Computed values

compound & symmetry & system & method & remark & result \\
\hline
vacant arsenic site near the boundary between the HfO$_{2}$ overlayer and gallium-terminated GaAs(001) & - & 4.7 Å into the GaAs from interface 1, the upper cation-terminated (001) face of GaAs against HfO2, at a site bonded to 4 Ga & HSE & one site in one model; a metastable level; the defect moves or rebonds away from this site; not converged with the cell's size; this method missed its lab check; includes rebonding & vertical transition level relative to the valence band maximum of GaAs, q = -1 → -2 1.84 eV; E(q = -2, geometry of q = -1) − E(q = -2, relaxed geometry) 0.58 eV; vertical transition level relative to the valence band maximum of GaAs, q = -2 → -1 0.58 eV; E(q = -1, geometry of q = -2) − E(q = -1, relaxed geometry) 0.68 eV; configuration coordinate displacement ΔQ for the -1/-2 transition 7.6 amu^½ Å \\
aqueous acid attack by H3O⁺ on cluster-modeled AlN (AlCl2(H2O)-NHAl(OH)2(H2O)) with hydrolytic Al-N bond rupture & - & 3 more waters included explicitly, 1 mol dm⁻³ etchant, proceeds by hydrolysis & ωB97M-V/C-PCM//B3LYP-D4 & this method missed its lab check; the metal has fewer neighbors than in many solids, so may react far more easily than its film; the metal may hold too few waters; ωB97M-V's barriers on metals are below measured ones; forms with a further bridge, which can be much lower, were left out & activation free energy at 25 °C (largest rise from the reactants or any earlier minimum) 22.5 kJ/mol; log10 of the per-bond transition state theory rate in s⁻¹ at 25 °C in 1 M etchant 8.9 \\
NH$_{3}$* → NH$_{2}$* + H* step on the (111) facet of Rh precovered with 1.3 hfac per nm² & - & 1.57 nm² cell, hfac: hexafluoroacetylacetonate & r2SCAN+rVV10//rev-vdW-DF2 & the same calculation in rev-vdW-DF2 missed its lab check on clean surfaces' barriers; the slab's lower magnetic state isn't used; the clean surface's cell may differ in width & difference in gas-referenced transition-state energy between the covered and clean surfaces (covered − clean) -0.14 eV \\
SiH3CH3 adsorbed on Si-terminated IrSi(011) (axes b < a < c) precovered with 8.9 CH3 per nm² & - & 1.57 nm² cell & rev-vdW-DF2 & the layer rearranges into a lower form than its reference & net atoms-in-molecules (AIM) charge of the adsorbate 0.00 e; adsorption-induced work function shift Δφ 0.01 eV; ω$_{max}$ of the adsorbate (harmonic) 3026 cm-1 \\
initially bare Si(111), with adatoms and rest atoms (2×2), after adsorbing 3.9 F per nm² & - & 1.53 nm² cell & r2SCAN+rVV10 & from a provisional projection & mean ICOHP of the intact Si–Si back bonds before modification, for surface Si bonded to 1 F of the added atoms -4.62 eV; ⟨ICOHP⟩ of intact Si–Si backbonds, after modification, surface Si with 1 added F -4.65 eV \\
SiH2(NHtBu)2 adsorbed on bare wurtzite ZnO(10-10) & - & coverage 0.54 per nm², reacted: split into SiC8H21N2 (on O and Zn) and H (on Zn), 1 Si-H bond opened & ωB97M-V//r2SCAN+rVV10 & not checked against measurements; other products may be lower & reactive adsorption energy from the gas (negative if exothermic) -3.27 eV \\
α-quartz SiO2(10-10) with 7.6 vicinal silanols per nm² & - & etch step (*O)3Si(OH) + HF(g) + HF(g) → (*O)2SiF(OH) + *OH + HF(g) (HF breaking the Si-O back bond, with a second HF as the proton's relay), 1.31 nm² cell & HSE06-D3(BJ)//r2SCAN+rVV10 & r2SCAN+rVV10 missed its lab check on barriers; a better way to the gas may need less & effective activation energy E$_{a}$,eff (largest rise from any state to any subsequent state, desorption included) 2.66 eV \\
the gas-phase ligand exchange SiH2(CH2CH3)(N(CH3)2) + Zn(C2H5)2 → SiH(CH2CH3)2(N(CH3)2) + ZnH(C2H5) & - & - & ωB97X-D3(BJ) & - & entropy change of the reaction at 298 K and 1 bar -14.4 J/(mol K); vibrational zero-point term in Δ$_{r}$H -2.0 kJ/mol \\
Ce substituting for Hf at the 180° domain wall on (010) in ferroelectric orthorhombic (Pca2_1) Hf$_{0.5}$Zr$_{0.5}$O$_{2}$ & - & with the tetragonal pattern kept and the polar layers in register, cations ordered in planes that alternate along c, charge 0, defect at (0, 0, 0) of the non-polar parent's cell, one defect per 53 Å² of wall, wall moving with oxygen staying in its cation tetrahedron & LDA on r2SCAN+rVV10 geometries & not checked against measurements; the wall slides freely from some places & maximum cumulative energy rise as the domain wall passes the defect, easier direction 0.475 eV; ΔE$_{barrier}$ for the DW to pass the defect, overall, harder direction 0.497 eV \\
bare NiAl(110) & - & Cl atom (bonded to W) of intact adsorbed WOCl4, coverage 1.08 per nm² & r2SCAN on r2SCAN+rVV10 geometries & partly dissociated, with a bond stretched by over 18%; a charge-transfer final state, so the main line may lie higher & q$_{Bader}$(Cl) with the core hole (hole charge included) 0.03 e; increase in the adsorbate's Bader electron population with the core hole (an overestimate of the charge transfer) 0.86 \\
Langmuir–Hinshelwood step between Ir(hfac)* and H* forming Ir* and Hhfac* on Ir(111) & - & Hhfac: hexafluoroacetylacetone (enol), hfac: hexafluoroacetylacetonate & optB88-vdW//rev-vdW-DF2 & the same calculation in rev-vdW-DF2 missed its lab check; only an estimate, as no saddle converged & barrier height from the separately adsorbed reactants 1.44 eV \\
RuSi & Pm$\bar{3}$m, cubic & in shear on (123) along [-1-11], other stresses relaxed & r²SCAN & past the first instability in r2SCAN & stiffness of the softest long-wavelength acoustic mode at a shear strain of 17.5% 14.3 GPa \\
bare Ru(0001) & - & reaction F* + SiMe3* → SiMe3F (ligand's removal by a reducing agent's fragment; following SiMe3F → SiMe3* + F*; the grafted Si is bonded to three Ru of the surface), 1.01 nm² cell & rev-vdW-DF2//r2SCAN+rVV10 & not checked against measurements & reaction energy ΔE$_{r}$ to the isolated products 0.27 eV \\
monoclinic HfO$_{2}$ & - & scandium–fluorine defect pair (Sc$_{\mathrm{Hf}}$–F$_{\mathrm{O}}$), in its lowest form at each charge & HSEsol & not checked against measurements & relaxation volume (charge state -1, electron reservoir at the VBM) 4.3 Å³; ΔV$_{rel}$ (q = -1, E$_{F}$ = E$_{C}$) 2.5 Å³ \\
InAlP$_{2}$:Si (P-4m2, [Si] = 3.4×10²⁰ cm⁻³, 3.12% of In sites) & - & ordered alloy, periodic array of neutral dopants, at the undoped r2SCAN lattice, site symmetry -42m & r²SCAN & not checked against measurements & average bond length around Si 2.318 Å; displacement of the Si atom from its ideal lattice site 0.00 Å; ⟨d$_{NN}$⟩ of the replaced atom in the pure host 2.538 Å \\
Ta5N6 & P63/mcm & Fe on N's site & optB86b-vdW on r2SCAN geometries & not checked against measurements & solution energy of Fe relative to bulk Fe and N$_{2}$ 3.54 eV \\
MnP-type RhSi(011) slab with one Zr-for-Si substitution 4.2 Å from its Si-terminated surface & - & axes b < a < c & rev-vdW-DF2 & this method missed its lab check on pure metals; a whole plane shifted sideways, so it may depend on the slab's size & substitution energy of Zr for Si relative to bulk Zr and bulk Si 1.26 eV \\
aqueous-phase rupture of the Si–O linkage in Si(OSiH$_{3}$)(OH)$_{2}$-OH, a cluster mimicking SiO$_{2}$, by a pair of HF molecules & - & 3 further explicit waters, etchant at 1 mol/L, its parts already together, associative path & r2SCAN-D4/SMD//B3LYP-D4 & this method missed its lab check & ΔG‡ for Si-O cleavage with H transfer via TS3 measured from the separated reactants at 25 °C 29.7 kJ/mol; product-complex free energy at 25 °C, referenced to the free reactants -6.0 kJ/mol \\
oxygen vacancy in 5:1:3 amorphous In-Ga-Zn oxide (In:Ga:Zn cation ratio) & - & 168-atom sample no. 2 & HISS & a learned potential made the glass; not checked against measurements & (+2/0) charge transition level below the conduction band minimum, between the most stable site of each charge state -0.36 eV \\
clean Cu(110) & - & ordered monolayer of the carboxylic acid C9H18O2 (R-COOH → RCOO* + ½ H2, R = octyl), 5.58 molecules per nm², 1 per cell & r2SCAN+rVV10 on rev-vdW-DF2 geometries & not checked against measurements & work function Φ of the uncoated substrate 4.55 eV \\
InP(110) at zero adsorbate coverage & - & etch step CF4(g) → CF3 (on 1 P) + F (on 1 In) (CF4 breaking its C-F bond), 1.47 nm² cell & RPBE//r2SCAN+rVV10 & not checked against measurements & reaction barrier with respect to the adsorbed reactant 2.41 eV; transition-state energy relative to the separated reactants 2.56 eV; energy barrier for the back reaction 2.54 eV; overall barrier (largest rise from any state to a later one) 2.56 eV \\
SiBrI$_{2}$(a) → SiBrI(a) + I(a) on the Si-terminated (110) face of Mo$_{5}$Si$_{3}$ & - & - & harmonic transition-state theory on optB88-vdW//rev-vdW-DF2 & the same calculation in rev-vdW-DF2 missed its lab check on barriers; the saddle is mainly another motion than the bond's breaking; further bonds break past the saddle & log10 of the forward rate coefficient in s⁻¹ at 200 °C 11.5; log10 of the forward rate coefficient in s⁻¹ at 300 °C 11.7; log10 of the forward rate coefficient in s⁻¹ at 400 °C 11.9; log10(k$_{rev}$/s⁻¹) at 300 °C, per site at unit coverages 2.9 \\
reaction AlH3(N(CH3)3)* → AlH2(N(CH3)3)* + H* on Mo(110) precovered with 3.6 N(CH3)2 per nm² & - & 1.12 nm² cell & harmonic transition-state theory on optB88-vdW//rev-vdW-DF2 & the same calculation in rev-vdW-DF2 missed its lab check on clean surfaces' barriers; the layer rearranges into a higher form than its reference, and a lower one may exist; it may split as it lands; may be too fast, as any rise to the separated fragments isn't counted & log10 of the forward rate coefficient in s⁻¹ at 200 °C 12.9; log10 of the forward rate coefficient in s⁻¹ at 300 °C 12.9; log10 of the forward rate coefficient in s⁻¹ at 400 °C 13.0 \\
Ge(100)-(2×1) passivated with one Br per dimer atom (two per dimer) & - & etch step (*Ge)2GeBr2 + Br(g) → (*Ge)GeBr3 + *Ge• (Br• breaking the Ge-Ge back bond; once the site has reacted with 1 Br2), 1.28 nm² cell & r2SCAN+rVV10 & not checked against measurements; includes the strain of a crowded layer; one ligand starts as a bridge to another atom; other bonds change too; without the halogen atom's spin-orbit coupling & reaction energy with the separated reactants as the zero of energy -0.69 eV; reaction energy from the separated reactants to the product, at the best site found -1.48 eV \\
gas-phase reaction Ru(Me-amd)2(CO)2 → Ru(Me-amd)2(CO) + CO & - & Me-amd: N,N'-dimethylacetamidinate & a collision-limit estimate on CCSD(T)//PBE0-D3(BJ) with Lindemann falloff & not checked against measurements & log10 of the upper-bound rate coefficient in s⁻¹ (300 °C, 100 Pa N$_{2}$ buffer gas) 2.7 \\
Ti$_{2}$AlC & P6$_{3}$/mmc, hexagonal & bismuth diffusion by exchange with a vacancy, on Al's site, paired with a vacancy of Al & PBEsol on r2SCAN geometries & the same calculation in r2SCAN missed its lab check & activation energy for diffusion with a frozen-in vacancy concentration 0.63 eV \\
zircon-type HfSiO$_{4}$ & - & silicon–silicon defect pair (Si$_{\mathrm{Hf}}$–Si$_{\mathrm{Hf}}$), charge -1, spin 1/2, about C1 symmetry, nucleus: O with 2 Si at 1.60 to 1.63 Å, 2.75 Å from the atom with the most spin & DD-PBE0 on HSE06 geometries & this charge is never the stable one & isotropic ¹⁷O hyperfine constant A$_{iso}$ -68.0 MHz; anisotropic ¹⁷O hyperfine coupling constant b (A∥ = a + 2b) -6.58 MHz; ¹⁷O quadrupole coupling constant -5.45 MHz; N↑ − N↓ in the atom's Voronoi cell 0.059 electrons \\
monoclinic ZrO$_{2}$ & P2$_{1}$/c, monoclinic & substitutional gold impurity at the zirconium site (Au$_{\mathrm{Zr}}$), net spin 1 μB at charge -4 and 0 μB at charge -5 & HSE & it has rearranged away from the named sites; one charge is never the lowest (negative U); an unsure charge correction; the host also self-traps holes; such values missed their lab check & emission bandwidth at 0 K for hole capture by a center of charge -5 0.45 eV \\
amorphous In-Ga oxide (In:Ga = 3:1) & - & O atom (bonded to 2 In and 1 Ga; 3.78 Å from the defect) at an O vacancy (charge 0; the missing O was bonded to 3 In and 1 Ga; nearest metals In at 1.7 Å, In at 2.0 Å, Ga at 2.4 Å, In at 2.7 Å and In at 3.6 Å) & r²SCAN & not checked against measurements; a learned potential made the glass; with the core hole its sign may differ & initial-state contribution to the O 1s binding energy shift from the average over O atoms in the defect-free film -0.11 eV; change in the atom's initial-state O 1s binding energy on introducing the defect 0.03 eV \\
Pca2₁ ZrO$_{2}$ with Ge on 6.25% and Sn on 6.25% of the cation sites & - & stress-free, one quasi-random Zr28Ge2Sn2O64 cell, uniform polarization reversal through the tetragonal structure & r2SCAN+rVV10 & - & anion switching displacement relative to the cations (mean) 0.429 Å; mean effective charge of an anion over its switching displacement -1.93 e \\
Ba-doped tetragonal (P42/nmc) Hf$_{0.5}$Zr$_{0.5}$O$_{2}$ with Ba on 6.25% of cation sites and compensating vacancies on 3.12% of O sites & - & clamped to the polar phase's (001) plane at 0% biaxial strain, in its own lowest orientation, one quasi-random Hf15Zr15Ba2O62 cell & GGA-PBEsol & the same calculation in r2SCAN+rVV10 missed its lab check; the tetragonal cell is distorted, and is tetragonal only on average & mean strain-clamped static permittivity, electronic plus ionic 28.5; strain-clamped static relative permittivity normal to the film, fourfold axis perpendicular to the film normal 32.1; smallest principal component of the clamped static dielectric tensor 24.6; middle eigenvalue of the static dielectric tensor at fixed strain 28.9; maximum principal value of the clamped static dielectric tensor (constant strain) 32.1 \\
amorphous indium gallium zinc oxide with an atomic ratio of In:Ga:Zn = 1:4:1 & - & Ga atom (bonded to 4 O; 3.12 Å from the defect) at an O vacancy holding one H (charge -1; as H on metal; the missing O was bonded to 1 In, 1 Ga and 1 Zn; nearest metals Ga at 1.5 Å, In at 1.8 Å, Zn at 2.3 Å, In at 3.4 Å and Ga at 3.6 Å) & r²SCAN & such values missed their lab check; a learned potential made the glass; metals trap two of the electrons, and in HSE06 such forms are almost never as stable as charge +1 & gallium-71 quadrupolar coupling C_Q -17.0 MHz; electric field gradient asymmetry parameter 0.66 \\